{"compound": "CrMo2Fe6Si3", "space_group": "Immm", "method": "DFT-PBEsol", "remark": "doubtful: the cell and its end members may not have kept one structure", "energy of mixing from CrFe2Si and MoFe2Si in the Fm-3m structure [meV/atom]": 2.270}